Task: estimate the r2SCAN+rVV10 result for CaAcAsTe in R3m.
Answer: m* of holes parallel to the (001) plane 0.80 mₑ and effective mass of holes in the c direction 0.66 mₑ

Q: What does r2SCAN shifted to the HSE06 gap give for BaAgRhF₆ in P312?
A: The index of refraction at 589 nm for light polarized perpendicular to the c-axis is 1.60 and the real part of the refractive index for E ∥ c at 589 nm is 1.58.

Q: What does r2SCAN+rVV10 give for C₄H₈Cl₂GeO₂ in C2/c?
A: The splitting of the top two valence bands is 0.00 eV.

Q: What does r2SCAN+rVV10 give for PdSe2Br6 in P-1?
A: The volume per atom is 30.1 Å^3/atom.

Task: estimate the r2SCAN result for TiMo₃ in Fm3̄m.
Answer: volume per atom 15.6 Å^3/atom

Task: estimate the r2SCAN result for ordered Fe₂CoGe₀.₅Si₀.₅ in P4̄m2.
Answer: bulk modulus 193 GPa

Q: What does r2SCAN give for Ba₂Rh₂Sn₃ in C2/m?
A: The imaginary part of the dielectric constant due to interband transitions at 0.5 eV is 39, the imaginary part of the dielectric constant due to interband transitions at 0.75 eV is 23, the imaginary part of the dielectric constant due to interband transitions at 1 eV is 23, the imaginary part of the dielectric constant due to interband transitions at 1.25 eV is 15, the imaginary part of the dielectric constant due to interband transitions at 1.5 eV is 15 and the imaginary part of the dielectric constant due to interband transitions at 2 eV is 14.

Task: estimate the r2SCAN+rVV10 result for BaLaGaSe4 in P21/m.
Answer: electron mass 6° off the [101̄] direction 0.52 mₑ, effective electron mass in the b direction 0.59 mₑ and electron mass 8° off the [101] direction 0.76 mₑ

Task: estimate the r2SCAN result for RaAlSi₄O₃N₅ in Cmc2₁.
Answer: volume per atom 13.1 Å^3/atom

Q: What does r2SCAN give for SrAl₂TeO₆ in C2/c?
A: The G-modulus is 47.0 GPa, the Young's modulus (Y) is 117 GPa, the Poisson's ratio is 0.24, the volumetric mass density is 4.35 g/cc, the bulk modulus −V(∂P/∂V) is 70.7 GPa and the Ranganathan–Ostoja-Starzewski anisotropy index is 1.4.

Q: What does r2SCAN give for ordered La₃Mg₁.₅Zn₀.₅ in P2₁/m?
A: The PDOS(EF) of lanthanum 5d orbitals per eV per atom of La is 1.29, the PDOS(EF) of lanthanum 4f orbitals per eV per atom of La is 0.11 and the PDOS(EF) of zinc 3d orbitals per eV per atom of Zn is 0.017.

Task: estimate the r2SCAN result for PtGeBi in P213.
Answer: DOS at the Fermi level (SOC included) 0.52 per eV per atom

Task: estimate the r2SCAN+rVV10 shifted to the HSE06 gap result for Al₂TeSeCl₂ in Cm.
Answer: static refractive index n(0) 2.08, ε∞ 4.32, refractive index at 589 nm 2.16, optical birefringence (λ → ∞) 0.160, birefringence (λ = 589 nm) 0.209 and reciprocal dispersive power 18

Task: estimate the r2SCAN result for Ca₂Au₃Ge in Pmm2.
Answer: average Bader volume of Ca 13.5 Å^3, average Bader volume of Au 27.5 Å^3 and average Bader volume of Ge 22.9 Å^3

Q: What does r2SCAN give for LaPt₆Ga₄ in P6̄m2?
A: The N(EF) is 0.46 per eV per atom.

Task: estimate the r2SCAN result for Ca3Pt6Si2 in Im-3m.
Answer: bulk-to-shear modulus ratio 2.10, vl 4.49 km/s, transverse speed of sound 2.42 km/s, average sound velocity 2.70 km/s, Debye temperature θD 303 K and minimum lattice thermal conductivity 0.74 W/m-K

Task: estimate the r2SCAN result for Zr₂Fe₃Ni in P6₃/mmc.
Answer: resistivity × MFP, worst axis 47.1 ×10⁻¹⁶ Ω m²

Q: What does r2SCAN+U shifted to the HSE06 gap give for V₃O₅F in Amm2?
A: The refractive index for 589 nm light polarised parallel to the a-axis is 2.99, the RI at 589 nm (along b) is 4.28 and the real part of the refractive index for E ∥ c at 589 nm is 3.15.

Q: What does r2SCAN give for Li₂LaAtO₆ in R3̄?
A: The formation enthalpy is -1.75 eV per atom.

Task: estimate the HSE06 result for SrYAgTe₂Se in Cmcm.
Answer: computed minimum direct band gap 1.94 eV, computed Eg^SOC 1.37 eV and computed direct band gap with SOC 1.79 eV

Q: What does r2SCAN give for Er2B2O5Cl2 in Pbam?
A: The 3p-projected electron count per Cl site in the occupied bands is 5.5 and the DOS-weighted average of E − E_VBM over occupied Cl 3p states is -0.97 eV.

Q: What does r2SCAN give for Co2Pt7 in Fmmm?
A: The Co local moment is 2.32 μ_B.

Task: estimate the r2SCAN result for MgCo2Si in P4/mmm.
Answer: PDOS(EF) of cobalt 3d orbitals per eV per atom of Co 0.29 and PDOS(EF) of silicon 3p orbitals per eV per atom of Si 0.097

Task: estimate the HSE06 result for CsInS2 in C2/c.
Answer: computed bandgap energy 3.36 eV